Simulation summary

formula	space group	system	method	remark	result
RbVF<sub>3</sub>	No. 221	-	r2SCAN meta-GGA	-	enthalpy of formation -3.10 eV atom⁻¹
YRuGa<sub>5</sub>	No. 123	-	vdW-DF-C09	-	enthalpy of formation -0.49 eV atom⁻¹
InGa<sub>5</sub>Sb<sub>6</sub>	No. 146	ε<sub>biax</sub> = +2% in the (0001) plane	DFT-LDA	-	total energy per atom referenced to zero strain 8.470 meV per atom; average in-plane stress (tensile positive) 2.263 GPa
ordered Cd<sub>0.4</sub>Zn<sub>0.6</sub>S<sub>0.8</sub>Se<sub>0.2</sub>	No. 119	-	HSE06 hybrid DFT	-	lowest zone-centre optic mode frequency (negative when imaginary) 38.84 cm-1
PdTe5	P2/m	+3.6% shear strain between [100] and [010]	HSE06 hybrid DFT	-	lowest zone-centre optic mode frequency (negative when imaginary) 42.39 cm-1
WMo<sub>2</sub>Cr	No. 216	-	MACE-MPA-0 (machine-learned potential)	-	K<sub>0</sub> 327 GPa
ScAu2Sb	I4/mmm	-	r2SCAN+SOC	-	enthalpy of formation -0.54 eV atom⁻¹
Ba<sub>2</sub>FeTaO<sub>6</sub>	No. 225	-	DFT-LDA	not the ground state	magnetic moment per atom 0.48 Bohr magnetons per atom